Pb3S4Sn [C2/m] | LDA | volume: 25 Å³ per atom